First-principles data

crystal, case, functional, remark, "DFT reaction energy of passivation against F2 molecules, E_F at mid-gap in amorphous InGaZnO4 (negative values exothermic) [eV]", "E_reaction (passivation by HF, −1/2 H2) at E_F = E_midgap of a-InGaZnO4, negative for exothermic [eV]"
Ga-site W with added F close to the a-Al2O3/a-InGaZnO4 interface, 2.4 Å into the a-InGaZnO4 from interface 1, r²SCAN, one site in one model; includes a wider rearrangement of the stack; not checked against measurements, -3.75, -0.93
an O vacancy with added F near the interface of amorphous SiO2 on amorphous InGaZnO4 (model 2), 5.7 Å into the amorphous SiO2 from interface 2, HSE, one site in one model; not checked against measurements, -4.63, -1.72